Simulation summary

Q: What does DFT (r2SCAN) give for C18H28N2Si2 (P-1)?
A: The r2SCAN-calculated gap in the absence of spin-orbit effects is 3.18 eV.

Task: estimate the DFT (r2SCAN) result for BaSr2In2O6 (I4mm).
Answer: r2SCAN-calculated gap in the absence of spin-orbit effects 1.41 eV

Task: estimate the DFT (r2SCAN) result for C6H7NO5 (P-1).
Answer: r2SCAN-calculated gap in the absence of spin-orbit effects 3.21 eV

Q: What does DFT (r2SCAN) give for Ag2MgF4 (I4/mmm)?
A: The r2SCAN-calculated gap in the absence of spin-orbit effects is 1.92 eV.

Q: What does DFT (r2SCAN) give for Ba4Pb2Zn4B14O31 (P1)?
A: The r2SCAN-calculated gap in the absence of spin-orbit effects is 4.17 eV.

Q: What does DFT (r2SCAN) give for Rb2CuPS4 (Fddd)?
A: The r2SCAN-calculated gap in the absence of spin-orbit effects is 1.80 eV.

Q: What does DFT (r2SCAN) give for RaMg2H6 (P4/mmm)?
A: The r2SCAN-calculated gap in the absence of spin-orbit effects is 2.91 eV.

Task: estimate the DFT (r2SCAN) result for BaGeSe3 (P21/c).
Answer: r2SCAN-calculated gap in the absence of spin-orbit effects 1.95 eV